Compound; Symmetry; Case; Functional; Result
GaAlS₃; C2/m, #12; neutral S vacancy (V_S) (next to 3 Al and 1 Ga), 30-atom cell, from the pure elements; PBE; defect formation energy 2.31 eV
SnPtTeSSe₂; -; 2D sheet; HSE06; "computed widest gap near the Fermi level 1.593 eV; computed gap between filled and empty levels 1.593 eV"